CuH10C10P2O2I in C2 by r²SCAN+rVV10 → Cu 3d electron count per atom (filled states) 9.7, copper 3d band centre (filled states only, valence band top at zero) -1.99 eV, H 1s electron count per atom (filled states) 0.6, hydrogen 1s band centre (filled states only, valence band top at zero) -6.58 eV, C 2p electron count per atom (filled states) 2.9, carbon 2p band centre (filled states only, valence band top at zero) -5.36 eV
Pb2Ac2O7 in Fd-3m by DFT-r2SCAN → Ac 5f electron count per atom (filled states) 0.4, actinium 5f band centre (filled states only, valence band top at zero) -1.69 eV, O 2p electron count per atom (filled states) 4.8, oxygen 2p band centre (filled states only, valence band top at zero) -1.64 eV